Calculated properties

Within HSE06, the complex formed by a F atom occupying a N lattice site and a Ga vacancy in wurtzite GaN (charge +2, spin 3/2, about Cs symmetry, nucleus: Ga with 4 N at 1.93 to 1.95 Å, 1.94 Å from the atom with the most spin, mean of 2 alike) (remark: a state with opposed spins is lower; the ground state is unsure; the isotropic part lacks core polarization) is found to have a principal ⁶⁹Ga hyperfine value (smallest in size) of -33.1 MHz, a principal ⁶⁹Ga hyperfine value (middle in size) of -33.7 MHz and a principal ⁶⁹Ga hyperfine value (largest in size) of -34.4 MHz.